compound  space group  theory  tuned percentage of short-range HF exchange [%]  Wannier function spread (tuning orbital) [Å²]
Cs2PdI4  #123  an optimally tuned hybrid (PBE-based)  40.6  2.81
Ra2TeF2  #139  an optimally tuned hybrid (PBE-based)  38.4  4.68
Cs2SnI2Br4  #139  an optimally tuned hybrid (PBE-based)  41.9  2.57
Sr2BiTaO6  P21/c  an optimally tuned hybrid (PBE-based)  22.9  1.29
SrAg2SiS4  #121  an optimally tuned hybrid (PBE-based)  30.0  2.05
KNaAg2(CO3)2  #8  an optimally tuned hybrid (PBE-based)  34.8  1.46
PbHfO4  #88  an optimally tuned hybrid (PBE-based)  21.6  1.45
Cd2PtO4  #55  an optimally tuned hybrid (PBE-based)  19.0  0.95
Sr3BiO3Br3  R3m  an optimally tuned hybrid (PBE-based)  47.5  1.97
La4O4Se3  #38  an optimally tuned hybrid (PBE-based)  29.8  2.70
CsAg3TiS4  #215  an optimally tuned hybrid (PBE-based)  24.8  2.69
Rb2WNF5  I4mm  an optimally tuned hybrid (PBE-based)  32.6  3.74